Simulation summary

Compound	Space group	System	Method	Remark	Result
TiW2S2Se4	P3m1	-	vdW-DF3-opt1	-	enthalpy of formation -0.83 eV/atom
CoIrSb2O8	P-1	(010) in-plane biaxial strain of +0.75%	PBEsol+DMFT	-	largest lasting magnetic moment of any d shell in the paramagnetic regime 0.194 Bohr magnetons; largest instantaneous d-shell moment m_inst 1.282 Bohr magnetons; quasiparticle mass renormalisation 1.082
SrAuAl2Ge	I4mm	at 1.5 GPa	LDA (VWN)	-	computed energy band gap 0.00 eV
ordered Mg0.125Cd0.5Zn0.375Te	P3m1	-	CAM-B3LYP	-	computed energy band gap 4.09 eV
AgSe	I4/m	+2.4% uniaxial strain along [001]	DFT (PBEsol)	-	mean atomic volume 23.9 A^3/atom
InB7P6As2	P3m1	(0001) in-plane biaxial strain of -0.8%	PBEsol+D3(BJ)	-	density of states within about 0.4 eV of the Fermi energy 0.109 states/eV per atom
TiNbCo5Al	Pmm2	-	PBEsol+DMFT	-	largest lasting magnetic moment of any d shell in the paramagnetic regime 0.309 Bohr magnetons; largest instantaneous d-shell moment m_inst 1.730 Bohr magnetons; quasiparticle mass renormalisation 1.463
Li3ClI2	Imm2	-	PBEsol+D3(BJ)	-	hole effective mass mh* harmonically averaged over directions 1.152 m_e; Voigt–Reuss–Hill shear modulus 3.78 GPa; Hill-averaged Young's modulus 10.59 GPa; ν (Hill average) 0.400; longitudinal acoustic velocity (polycrystalline average) 2.645 km/s
distorted-rutile NbO2	I4_1/a	+2.4% [001]/[110] shear strain	r²SCAN+D3(BJ)-ATM	-	strain energy 1.923 meV atom⁻¹; shearing stress 2.209 GPa
MnCoPd2Fe8	I4mm	-	MACE-MPA-0 (machine-learned potential)	-	min. optical phonon freq. at Γ (imag. as negative) 104.2 cm-1
ordered PbHgSe0.5Te1.5	Cm	-	HSE06 hybrid DFT	-	computed energy band gap 0.53 eV
InAsSTe2	Imm2	-	vdW-DF-C09	doubtful	density of states within about 0.2 eV of the Fermi energy 0.373 states/eV per atom
AgCu3In3	I4mm	-	HSE06 hybrid DFT	doubtful: it relaxed to a cell whose proportions differ from the given one's by over 8%	computed energy band gap 0.00 eV
In2GaAs3	Immm	-	r2SCAN meta-GGA	-	enthalpy of formation -0.10 eV/atom
Sc6SnTe4S	C2/m	-	r²SCAN+rVV10	-	enthalpy of formation -1.37 eV/atom
SnZn3S2Se2	Cmm2	-	PBEsol+D3(BJ)	doubtful: it relaxed to a cell whose proportions differ from the given one's by over 8%	bulk modulus B0 56 GPa
Kr	P6_3/mmc	ε_[1-100] = +2%, uniaxial	DFT-LDA	-	mean atomic volume 38.1 A^3/atom
Nb2V3Mo	R-3m	(0001) in-plane biaxial strain of -1%	mBEEF	-	mean atomic volume 15.2 A^3/atom
Ag3Ga2	P-3m1	-	PET-MAD-S 1.6 (machine-learned potential)	-	enthalpy of formation 0.10 eV/atom
MgCeRu2P2	P-3m1	-	N12	-	computed energy band gap 0.00 eV
TaTi2S2Se4	Cm	-	rVV10	-	mean atomic volume 21.8 A^3/atom
LaAgO3	Ama2	-	DFT (PBEsol)	-	ρ_calc 6.682 g/cc; ⟨dNN⟩ 2.067 Å; unit-cell parameter a 5.660 Å; b 13.02 Å; cell parameter along the c axis 3.977 Å; Ag-site bond length averaged over the 4 nearest neighbours 1.985 Å
InSe	-	sheet	revTPSS	-	IP 6.11 eV
chalcopyrite CuBSe2	-	(100) in-plane biaxial strain of +0.5%	r2SCAN meta-GGA	-	mean atomic volume 17.0 A^3/atom
MgLaIrGe2	I-4m2	-	BLYP	-	mean atomic volume 21.1 A^3/atom
Mg2TiSiN4	Pmn2_1	-	HSE06+BSE	-	binding energy Eb of the lowest-energy direct exciton 0.593 eV; index of refraction at 589 nm (excitons included) 2.406
Cr2Co3Ir3	Fmmm	ε_[100] = +0.75%, uniaxial	DFT (PBEsol)	doubtful	unit-cell parameter a 7.194 Å; b 7.300 Å; cell parameter along the c axis 7.329 Å; ρ_calc 14.80 g/cc; ⟨dNN⟩ 2.562 Å; d_min(Cr–first shell) 2.562 Å
In2SnF6	C2/m	-	HSE06 hybrid DFT	-	computed lowest direct band-gap energy E_dir 3.061 eV; median photon energy of the optical transitions 5.945 eV
PbCdSe2	P63mc	-1.5% uniaxial strain along [11-20]	GLLB-SC	-	computed energy band gap 2.09 eV
C2N4O4S3	C2/c	(001) in-plane biaxial strain of -3%	rVV10	-	computed lowest direct band-gap energy E_dir 1.446 eV
Li2MgPbS4	I-4	-	DFT (PBEsol)	-	mean atomic volume 22.7 A^3/atom
W4Mo3	I4/mmm	-	TASK	doubtful	density of states within about 0.2 eV of the Fermi energy 0.415 states/eV per atom